DFT results

orthorhombic silver selenide (Pnma), (001) surface, 13.8 Å thick film by HSE06 (remark: doubtful: it includes the strain energy of another functional's geometry) → surface formation energy 0.30 J/m2
tetragonal Ca<sub>4</sub>YIn<sub>5</sub> (P4/mmm), (110) surface, 5.4 Å thick film by HSE06 (remark: doubtful: it includes the strain energy of another functional's geometry) → surface formation energy 0.74 J/m2
HgZnO2 (I-42d), (110) surface, 7.0 Å film by PBEsol → surface formation energy 0.51 J/m2
monoclinic Cd<sub>3</sub>SSe<sub>2</sub> (Cc), (010) surface, 12.7 Å thick film by r2SCAN → surface formation energy 0.41 J/m2
tetragonal BaPd<sub>2</sub>Sb<sub>2</sub> (P4/nmm), (100) surface, 4.7 Å thick film by HSE12s (remark: doubtful: it includes the strain energy of another functional's geometry) → surface formation energy 0.59 J/m2
hexagonal BaRh<sub>2</sub>In (P6<sub>3</sub>/mmc), (10-10) surface, 4.0 Å thick film by optB88-vdW (remark: doubtful: it includes the strain energy of another functional's geometry) → surface formation energy 1.33 J/m2
monoclinic SrLaAgSe<sub>3</sub> (P2<sub>1</sub>/m), (100) surface, 7.6 Å thick film by HISS+SOC (remark: doubtful: it includes the strain energy of another functional's geometry) → surface formation energy 0.73 J/m2
rhombohedral BaAu<sub>3</sub>Si (R3m), (11-20) surface, 13.5 Å thick film by HSE03 (remark: doubtful: it includes the strain energy of another functional's geometry) → surface formation energy 0.70 J/m2
tetragonal Ti<sub>5</sub>Zn<sub>2</sub>Al (I4/mmm), (100) surface, 9.9 Å thick film by HSE06 (remark: doubtful: it includes the strain energy of another functional's geometry) → surface formation energy 1.90 J/m2
monoclinic Ca<sub>3</sub>PdZn<sub>8</sub> (C2/m), (100) surface, 4.4 Å thick film by PBEsol → surface formation energy 0.94 J/m2
tetragonal V<sub>3</sub>W<sub>5</sub> (P4/mmm), (110) surface, 10.9 Å thick film by HISS (remark: doubtful: it includes the strain energy of another functional's geometry) → surface formation energy 3.71 J/m2
tetragonal ScTi<sub>2</sub>Co<sub>3</sub> (P4/mmm), (101) surface, 11.3 Å thick film by PBEsol → surface formation energy 2.39 J/m2
tetragonal Sc<sub>2</sub>IrPt (P4/mmm), (110) surface, 9.1 Å thick film by r2SCAN+SOC (remark: doubtful: it includes the strain energy of another functional's geometry) → surface formation energy 1.60 J/m2
orthorhombic Ba<sub>2</sub>SrAg (Pnma), (100) surface, 12.7 Å thick film by MACE-MPA-0 (machine-learned potential) → surface formation energy 0.33 J/m2
MgRuIn2 (Cmcm), (010) surface, 10.5 Å film by SG4 (remark: doubtful: it includes the strain energy of another functional's geometry) → surface formation energy 0.88 J/m2
ScMoC2 (P63/mmc), (11-20) surface, 7.8 Å film by r2SCAN+rVV10 → surface formation energy 3.04 J/m2